Simulation summary

compound & symmetry & system & experiment & theory & remark & highest-frequency Γ mode without LO–TO splitting [cm-1] \\
\hline
PbGe2C3 & P3m1 & - & - & PET-OMat-S (machine-learned potential) & without LO-TO splitting & 713 \\
zinc blende aluminium phosphide & F-43m & -4.5% axial strain along [110] at fixed cross-section & unstrained AlP (sphalerite, F-43m): zone-centre TO phonon = 439 cm⁻¹ (298 K) & PET-OMat-S (machine-learned potential) & without LO-TO splitting & 453 \\